First-principles data

* Ba2Gd(BO3)2Cl (P21/m), (101) surface, ending in Cl over 2 O: r2SCAN meta-GGA surface energy 0.54 J/m2
* cubic AlLa3C(110) surface (Pm-3m), a half-occupied layer of La termination above LaAlC: r2SCAN meta-GGA surface energy 0.78 J/m2
* orthorhombic Ca2SiO5H2(001) surface (Pbca), Ca termination above O: r2SCAN meta-GGA surface energy 1.08 J/m2
* monoclinic MnCuTe4(10-1) surface (P2/m), a half-occupied layer of Cu termination above Te: r2SCAN+rVV10 surface energy 0.50 J/m2